{"formula": "hafnium substituting for molybdenum next to one hydrogen adatom in free-standing monolayer 2H-MoTe2", "xc": "rev-vdW-DF2", "remark": "the same atoms are lower as another defect; not checked against measurements", "formation energy when neutral (from hcp Hf, H2 gas and bcc Mo) [eV]": -0.11}
{"formula": "Zn substitutional at the S site of freestanding single-layer 2H-WS2", "xc": "r2SCAN+rVV10", "remark": "not checked against measurements", "E_f(q=0) relative to hcp Zn and α-S [eV]": 4.18}
{"formula": "single In adatom on a freestanding 1T-HfSe2 monolayer", "xc": "HSE06", "remark": "depends on the cell's size; not checked against measurements", "formation energy for q = 0 with μ_In = E(bulk In) [eV]": 0.47}
{"formula": "one Cl adatom on the Se-terminated face of free-standing Janus WSSe monolayer (2H phase)", "xc": "r2SCAN+rVV10", "remark": "not checked against measurements", "neutral-state formation energy with gaseous Cl2 as the reference phase [eV]": 0.36}
{"formula": "P on Se's site in free-standing monolayer WSe2 (2H) under 2% biaxial tension", "xc": "rev-vdW-DF2", "remark": "not checked against measurements", "formation energy when neutral (from black P and solid Se) [eV]": 1.34}
{"formula": "single Pt adatom on a freestanding 1T-PtS2 monolayer", "xc": "r2SCAN+rVV10", "remark": "not checked against measurements", "ΔH_f(q = 0) vs fcc Pt [eV]": 2.56, "formation energy of the neutral defect under Pt-rich conditions [eV]": 2.56, "formation energy of the neutral defect under S-rich conditions [eV]": 3.66}
{"formula": "CO-substituted 1T-PtSe2 single layer, CO on the Se sublattice, free-standing", "xc": "rev-vdW-DF2", "remark": "depends on the cell's size; not checked against measurements", "formation energy when neutral (from graphite, O2 gas and solid Se) [eV]": 0.24}
{"formula": "boron interstitial embedded in the layer of an unsupported 1T-HfS2 monolayer", "xc": "HSE06", "remark": "depends on the cell's size; not checked against measurements", "formation energy in the 0 charge state from α-B [eV]": 3.31}
{"formula": "Cd_BV_N in an unsupported honeycomb BN monolayer (h-BN)", "xc": "HSE06", "remark": "depends on the cell's size; not checked against measurements", "formation energy when neutral (from hcp Cd, α-B and N2 gas) [eV]": 9.65}
{"formula": "CH-substituted 1T-SnSe2 single layer, CH on the Se sublattice, free-standing", "xc": "r2SCAN+rVV10", "remark": "a lower bound, as the guest's own compounds aren't counted; not checked against measurements", "zero-charge formation energy under tin-rich conditions, with carbon from graphite and hydrogen from H2 gas [eV]": 2.65, "zero-charge formation energy under selenium-rich conditions, with carbon from graphite and hydrogen from H2 gas [eV]": 3.21}
{"formula": "substitutional Al on the Sn site in a freestanding puckered SnS monolayer", "xc": "rev-vdW-DF2", "remark": "not checked against measurements", "ΔH_f of the neutral defect vs. fcc Al and α-Sn [eV]": -0.21}